Computed values

## a-InGaZnO4 model prepared by cooling at 3 K/ps, In atom (bonded to 5 O at 2.06 to 2.31 Å) (the lower in coupling of 2 such), defect-free quenched configuration #5
r2SCAN with semicore states results
remark: such values missed their lab check, which had only other elements; a learned potential made the glass
¹¹⁵In C_Q: 229 MHz